DFT results

Calculations on CsCl-type IrGa with r2SCAN yield a volumetric mass density of 15.69 g/cm^3, an energy of cohesion of 5.41 eV atom⁻¹ and an electronic density of states at the Fermi level N(EF) of 0.26 per eV per atom.
Calculations on NaSiH3 (space group No. 160) with r2SCAN yield a volumetric mass density of 1.24 g/cm^3 and an energy of cohesion of 2.60 eV atom⁻¹.